optB88-vdW//rev-vdW-DF2 predicts that Mo(CO)6 adsorbed on Mo(321) precovered with 6.6 CO per nm² (1.67 nm² cell) (remark: the same calculation in rev-vdW-DF2 missed its lab check on clean surfaces; an adsorbed state may be short-lived) has an adsorption energy, with more negative values meaning stronger binding of -3.22 eV and a change in E_ads with respect to the pristine surface (positive = less strongly bound) of 1.72 eV.